First-principles data

We ran a collision-limit estimate on CCSD(T)//PBE0-D3(BJ) on the gas-phase reaction [AlH2(vinyl)]2 → 2 AlH2(vinyl) (remark: not checked against measurements) and found that its log10(k∞,max/s⁻¹) at 200 °C is 4.3, its log10(k∞,max/s⁻¹) at 300 °C is 7.0 and its log10(k∞,max/s⁻¹) at 400 °C is 8.8.
We ran HSE06 (partly with r²SCAN force constants) + T-matrix and Boltzmann transport on a H dopant on a N site (HN) in wurtzite indium mononitride (defect charge +2, concentration 1e20 cm⁻³, carrier-phonon scattering not included) (remark: the same calculation in r2SCAN missed its lab check on dopants that give free carriers; the defect's scattering is probably a little low; rough, as an atom is too loosely held to be harmonic) and found that its mean phonon scattering rate at 0.5 THz due solely to defect-induced IFC changes is 0.054 ns⁻¹, its mean phonon scattering rate at 1 THz due solely to defect-induced IFC changes is 2.8 ns⁻¹, its mean phonon scattering rate at 1.5 THz due solely to defect-induced IFC changes is 270 ns⁻¹, its mean phonon scattering rate at 2 THz due solely to defect-induced IFC changes is 34 ns⁻¹, its mean phonon scattering rate at 3 THz due solely to defect-induced IFC changes is 58 ns⁻¹ and its mean phonon scattering rate at 4 THz due solely to defect-induced IFC changes is 69 ns⁻¹.
We ran r²SCAN on wolfram in Im-3m (under uniaxial compression along [100], all other stress components relaxed) and found that its tensile modulus at low strain is 461 GPa.
When an excess P atom in non-crystalline TaN (seeded in the largest open-volume sites and relaxed, site-averaged) is calculated with r²SCAN (remark: a learned potential made the glass), the Bader charge of P at the saddle point of the lowest-barrier hop is -0.75 e, the QTAIM atomic volume of P at the saddle point of the hop with the smallest migration barrier is 17.8 Å³, the magnetic moment of P at the saddle point of the lowest-barrier hop is 0.0 Bohr magnetons and the P nearest-neighbor distance in the transition state of the easiest hop is 2.04 Å.
When Ni2SrGe2 in I4/mmm (structure optimized with r2SCAN) is calculated with LAK, the product of bulk resistivity and electron mean free path for current along a, with constant mean free path is 9.15 ×10⁻¹⁶ Ω m², the resistivity–mean free path product for transport along c, constant-λ approximation is 14.6 ×10⁻¹⁶ Ω m² and the ρλ (constant λ, from direction-averaged σ) is 10.4 ×10⁻¹⁶ Ω m².
When an O atom (bonded to 2 In and 1 Zn; 3.22 Å from the defect) at an O vacancy (charge 0; the missing O was bonded to 3 In; nearest metals In at 1.8 Å, In at 1.8 Å, In at 2.1 Å, Ga at 3.6 Å and Zn at 3.7 Å) in amorphous In-Ga-Zn oxide (In:Ga:Zn = 3:1:2) is calculated with HSE06 on r²SCAN geometries (remark: such values missed their lab check; a learned potential made the glass), the ¹⁷O quadrupolar coupling constant C_Q is 3.68 MHz.
When chromium-doped wurtzite AlN (4.17% of cation sites) (no applied stress, one SQS realization with cell contents Al46Cr2N48) is calculated with r²SCAN+rVV10, the average effective coordination number of Al is 4.0, the mean bond length around Al is 1.890 Å, the average effective coordination number of Cr is 4.0, the mean bond length around Cr is 1.966 Å, the average effective coordination number of N is 4.0 and the mean bond length around N is 1.892 Å.
We ran ωB97X-D3(BJ) on the gas-phase silylation reaction IrH(CO)4 + Si2H6 → Ir(SiH3)(CO)4 + SiH4 and found that its Ir–H bond distance (reacting bond, first reactant) is 1.62 Å, its Mayer bond index for the Ir-H bond that reacts in the first reactant is 0.76, its Hirshfeld charge q_Ir in reactant 1 is -0.02 e, its Si-Si bond length (reacting bond, second reactant) is 2.33 Å, its Mayer bond order of the reactive silicon–silicon bond in reactant 2 is 0.95 and its Hirshfeld atomic charge of Si at the reaction center in reactant 2 is 0.2 e.
We ran r²SCAN+rVV10 + harmonic transition-state theory on rescaled r²SCAN geometries and vibrations on interstitial C (C_i) diffusion in Al3Ni2 in P-3m1 (along the fastest axis, parallel to the (001) plane, CH4 and H2 partial pressures of 1 bar each, dilute-solution approximation, compound formation neglected) (remark: not checked against measurements) and found that its common logarithm of the permeability coefficient in atoms per metre per second at 100 °C is -29.6, its common logarithm of the permeability coefficient in atoms per metre per second at 400 °C is -4.0 and its common logarithm of the permeability coefficient in atoms per metre per second at 800 °C is 8.1.
We ran r²SCAN on HfO2, tetragonal, S.G. P42/nmc, 6.25% of cation sites occupied by Si (Hf30Si2O64 SQS supercell, one configuration, matched to the polar phase's (001) plane at +1% biaxial strain, own lowest-energy orientation) (remark: not checked against measurements; the tetragonal cell is distorted, and is tetragonal only on average) and found that its smallest pseudocubic lattice constant is 5.029 Å, its intermediate edge length of the pseudocubic cell is 5.047 Å and its longest pseudocubic axis is 5.351 Å.
We ran rev-vdW-DF2 on the band of the bend of NH bonded to three Al (the higher in wavenumber of 2 such; one mode per cell) at the reacting site before the step N-H* + MoO2Cl2 → N-MoO2Cl* + HCl on (10-10) surface of AlN with one NH2 group bonded to each outermost aluminum and one hydrogen atom to each outermost nitrogen (slab model with a cell area of 0.9 nm²) (remark: not checked against measurements) and found that its surface-normal component of the infrared intensity per cell is 0.0 km/mol.
We ran HISS on a La dopant on a Hf site neighboring a vacancy on the O sublattice (LaHf–VO) in m-hafnium(IV) oxide (3-fold Hf-coordinated O site, mean distance 2.08 Å, total magnetic moment 0 μB for q = +1 and 1 μB for q = 0) and found that its generalized coordinate change ΔQ, charge states +1/0 is 3.41 amu^½ Å and its ΔR_max between charge states +1 and 0 is 0.33 Å.